At the HSE06 on r2SCAN geometries level, an O atom (neighbours Ga at 1.85 Å (which has 4 O), Ga at 1.95 Å (5 O), In at 2.11 Å (4 O); 2.51 Å from the defect) at an O vacancy (charge +1; the missing O was bonded to 3 In and 1 Ga; nearest metals In at 2.1 Å, In at 2.2 Å, In at 2.3 Å, Ga at 2.3 Å and Ga at 3.3 Å) in InGaZnO<sub>4</sub> (amorphous) (remark: a learned potential made the glass; it may ionize in a larger cell; this form is never the stable one in HSE06) shows a s-projected atomic spin population (PAW sphere) of 0.008 electrons and a p-projected spin density integrated over the atomic PAW sphere of 0.029 electrons.